| compound | system | functional | kinetic energy of O along the surface normal at t = 59.25 fs [eV] | kinetic energy of O along the surface normal at t = 73.99 fs [eV] |
|---|---|---|---|---|
| bare anatase TiO2(001) | recoil ejection of O from the surface, kick along the outward normal to the O atom, which has 2 O-Ti bonds to the surface and lies 0.01 Å below the highest atom, 1.28 nm² cell at 0 K, one trajectory after a recoil of 10.17 eV | r²SCAN molecular dynamics | 0.86 | 0.69 |